Simulation summary

Calculations on tetragonal Ni1 Ti1 Y1 (P4/nmm) with r²SCAN, harmonic yield a lowest Γ-point optical phonon frequency (r2SCAN, negative if imaginary) of 97 cm-1, a r2SCAN frequency of the highest-lying Γ phonon before the LO-TO correction of 275 cm-1, a lowest cell-doubling phonon frequency (r2SCAN, negative if imaginary) of 48 cm-1, a r2SCAN imaginary soft-mode frequency (most negative value, 0 if none) of 0 cm-1, a highest frequency in the r²SCAN phonon dispersion of 284 cm-1 and an average phonon frequency (r2SCAN) of 165 cm-1.
Calculations on orthorhombic La1 Rh1 S3 (Pnma) with HSE06 hybrid DFT yield a computed smallest direct band-gap energy E<sub>g</sub>,dir of 1.27 eV and a bandgap calculated with spin–orbit coupling (SOC) of 1.27 eV.
With r2SCAN meta-GGA, we obtain for tetragonal Pb1 Y1 Zr1 (P4/nmm) (remark: the magnetic order is undecided) a total magnetic moment per atom of 0.00 μB/atom.
Calculations on V2WCr (Fm-3m) with r2SCAN meta-GGA yield a total magnetic moment per atom of 0.00 μB/atom.
Calculations on monoclinic Si24 Ta11 Zr1 (C2) with r2SCAN meta-GGA yield a total magnetic moment per atom of 0.00 μB/atom.
Calculations on rhombohedral Co1 O6 Y3 (R-3) with HSE06 hybrid DFT yield a computed electronic band gap of 4.53 eV.
Calculations on B<sub>i</sub> in tetragonal Fe2 Ge1 Si1 (P4/mmm) with r2SCAN meta-GGA yield a binding energy of a single interstitial B atom of -2.36 eV, a volume change on inserting one B atom of 14.7 Å³ and a B-induced change in net cell magnetic moment (one atom added) of 4.41 μ_B.
With G0W0@r²SCAN, we obtain for calcium ferrite-type CaAl<sub>2</sub>O<sub>4</sub> a one-shot GW band gap of 8.36 eV.
With r2SCAN meta-GGA, we obtain for monoclinic Al2 Os1 Pa1 (P2<sub>1</sub>/m) a crystal density of 10.70 g cm⁻³, an E<sub>hull</sub> (compound itself excluded from the hull) of 58 meV per atom, an E<sub>coh</sub> of 5.93 eV atom⁻¹ and an electronic density of states at the Fermi level N(E<sub>F</sub>) of 0.66 per eV per atom.
Calculations on orthorhombic Lu1 Pr1 Se3 (Cmcm) with r²SCAN+rVV10 yield a shear modulus μ of 35 GPa and an E-modulus of 91 GPa.
Calculations on wurtzite-stannite Cu2CdGeS4 (Pmn21) with r2SCAN meta-GGA yield a crystal density of 4.62 g cm⁻³, an E<sub>hull</sub> (compound itself excluded from the hull) of -3 meV per atom and an E<sub>coh</sub> of 3.58 eV atom⁻¹. As measured, it has a density of 4.595 g/cm³ (wurtz-stannite, 300 K, X-ray).
With a hydrogen-like model (on r²SCAN+rVV10's band mass), we obtain for Ga<sub>Sn</sub> in tetragonal As4 Be1 Mg1 Sn2 (I-4) (remark: a hydrogen-like estimate) a deepest defect level measured from the nearest band edge of 0.04 eV and a gallium acceptor ionization energy of 0.04 eV.
Calculations on the cubic magnesium orthogermanate(210) surface (Fd-3m) with r²SCAN+U yield a γ<sub>surf</sub> of 1.92 J/m2.
Calculations on cubic Mg6 O8 Ti1 (Fm-3m) with HSE06 hybrid DFT yield a HSE06 conduction-band complexity factor of 6.2, a minimum eigenvalue of the electron effective mass tensor at the HSE06 level of 3.97 mₑ, a HSE06 electron effective mass along the heaviest direction of 3.97 mₑ, a min[E<sub>CB2</sub>(k) − E<sub>CB1</sub>(k)] for k near the CBM (HSE06) of 0.00 eV, an assured electron complexity factor (HSE06) of 3.9 and an assured electron density-of-states effective mass (HSE06) of 8.13 mₑ.
With r2SCAN meta-GGA, we obtain for tetragonal Au2 Mg1 (I4/mmm) a computed electronic band gap of 0.00 eV.
Calculations on orthorhombic Al1 Fe2 Th1 (Pmma) with r2SCAN meta-GGA yield a total magnetic moment per atom of 0.00 μB/atom.